[optB88-vdW//r2SCAN+rVV10] amorphous Al2O3 surface bearing 7.2 OH groups per nm², MoO2Cl2 adsorbed on a full inhibitor layer of hexanethiol (bound by HexSH + OH* → C6H13S* + H2O; 4.5 per nm²), 1.11 nm² cell (remark: not checked against measurements; includes a rearrangement of the surface; one patch of a glass that a learned potential made; the slab has a lower form): adsorption energy of the intact molecule, negative when bound = -0.50 eV
[r2SCAN+rVV10] free-standing ZrO2 slab (parent phase: polar orthorhombic Pca21, orientation: (101), cation layers: 5), polar axis c, bare, faces named by its polarization as cut (remark: not checked against measurements; the film left that phase as it relaxed, and what it became depends on the search): surface excess energy per unit area relative to the parent crystal, averaged over both sides = 1.961 J/m2, total energy relative to the bulk m-phase (P21/c) = 942.5 meV per cation, ΔE_vac (P+ surface minus P− surface) = 0.00 eV
[binary-encounter-Bethe (BEB) theory on Hartree-Fock orbitals with an ωB97M-V threshold] gaseous NbCl4, name: niobium tetrachloride (remark: not checked against measurements; Hartree-Fock's electronic state may differ from DFT's): total electron-impact ionization cross section Q_ion(70 eV) = 15.5 Å², total electron-impact ionization cross section Q_ion(100 eV) = 15.0 Å², total electron-impact ionization cross section Q_ion(200 eV) = 11.8 Å², total electron-impact ionization cross section Q_ion(500 eV) = 6.87 Å², total electron-impact ionization cross section Q_ion(1000 eV) = 4.15 Å²
[B2GP-PLYP-D3(BJ)//ωB97X-D3(BJ)] gaseous Mg(CF3)2, name: bis(trifluoromethyl)magnesium (remark: not checked against measurements): vertical ionization potential = 10.63 eV, adiabatic ionization energy (rearranged cation) = 9.32 eV, vertical first electron affinity = 0.37 eV, EA_adiab = 1.40 eV, negative-ion vertical detachment energy = 2.15 eV
[r²SCAN] a-In–Ga–Zn–O with cation ratio In:Ga:Zn = 10:1:1, O atom (bonded to 4 In; 2.74 Å from the defect) (the lower in coupling of 2 such) at an O vacancy holding one H (charge +1; as H on metal; the missing O was bonded to 4 In; nearest metals In at 2.2 Å, In at 2.2 Å, In at 2.3 Å, In at 2.3 Å and In at 3.4 Å) (remark: such values missed their lab check; a learned potential made the glass): ¹⁷O QCC (C_Q) = -1.48 MHz, EFG asymmetry parameter η = 0.88
[r2SCAN+rVV10] wz-ZnO with In and compensating vacancies on 4.17% and 2.08% of the cation lattice sites, respectively, stress-free, one quasi-random Zn45In2O48 cell (remark: not checked against measurements): a-axis lattice parameter = 3.246 Å, c lattice parameter = 5.172 Å
[optB88-vdW//rev-vdW-DF2] decomposition of the HF adsorbate to F and H adatoms on mixed Al/Co-terminated CoAl(110) (remark: not checked against measurements): Δ_rE for separately adsorbed species = -1.38 eV
[LAK + Boltzmann transport with a constant mean free path] CaZn2 (P63/mmc), r2SCAN structure (remark: the same calculation in r2SCAN missed its lab check): ordinary low-field Hall coefficient R_H for B ∥ a at 295 K (negative for electrons) = 2.53 ×10⁻¹⁰ m³/C, low-field ordinary R_H (295 K, H ∥ c) = 1.07 ×10⁻¹⁰ m³/C, low-field ordinary Hall constant at 295 K, averaged over field directions (positive if hole-like) = 2.04 ×10⁻¹⁰ m³/C
[B3LYP-D4/C-PCM] third transition state in the aqueous cleavage of the Si-Ge bond of SiH2(GeH3)-GeH3 (a cluster model of SiGe) by F⁻ with NH4⁺, 3 further explicit waters, etchant at 1 mol/L, its parts already together, direct path with no adduct; at this point: H transfer: interatomic distance r(Si-Ge) for the bond to the departing group = 4.326 Å, imaginary frequency (absolute value) = 1093 1/cm
[r²SCAN] polar Pca2₁ phase of HfO2 with 3.12 cat.% Ca and compensating vacancies on 1.56% of O sites, (001) film at -1% biaxial strain, one quasi-random Hf31CaO63 cell, uniform polarization reversal through the tetragonal structure (remark: not checked against measurements): energy difference between the reversed and initial states at fixed dopant positions = 18.6 meV per formula unit, switched charge density along c divided by two (P_s) = 50.9 μC/cm²
[ωB97M-V//ωB97X-D3(BJ)] splitting of AsH2(SiH3)⁺ in vacuum into neutral AsH2 and the SiH3 cation (remark: not checked against measurements): energy change on dissociation at 0 K = 1.87 eV
[r²SCAN] cubic aluminum (Al) (Fm-3m), B_i center, under 1 bar each of B2H6 and H2, if no compound forms (remark: this method missed its lab check on heats of solution; beyond the dilute limit, so only a formal value): log10 of the boron solubility (atoms per host atom) at 800 °C = -1.5
[PBEsol ΔSCF on r2SCAN+rVV10 geometries] Ir(111)-(2×2) with 0.25 ML of O in fcc sites, Zr atom (bonded to 4 N, and to O and Ir of the surface) of intact adsorbed Zr(NMe2)4, coverage 0.98 per nm² (remark: not checked against measurements; less sure for a transition metal in a compound): core-level Zr 3d5/2 binding-energy shift (relative to Zr bonded to 4 N in gaseous Zr(NMe2)4, after adding the adsorbate-free surface's work function) = 0.70 eV
[r²SCAN] c-silicon, Ti_i center, net spin 3 μB at charge +1 and 2 μB at charge 0 (remark: this level is far from its measurements; such values missed their lab check): emission FWHM at 0 K for hole capture in charge state 0 = 0.08 eV
[PBEsol] hydroxylated (0001) surface of wurtzite ZnO with 5.6 bridging OH groups per nm², band of the bend of OH bonded to three Zn (the higher in wavenumber of 2 such; 2 modes per cell) at the reacting site before the step O-H* + SiMe3(NMe2) → O-SiMe3* + HNMe2, 1.1 nm² cell (remark: such values missed their lab check in r2SCAN+rVV10; the slab has an unscreened polarization field): intensity-weighted mean harmonic frequency = 577 1/cm
[r2SCAN+rVV10//rev-vdW-DF2] decomposition of surface-bound N(CH3)2 to surface-bound CH3NCH2 and hydrogen adatom on Mo(111) (remark: not checked against measurements): Δ_rE for separately adsorbed species = -0.33 eV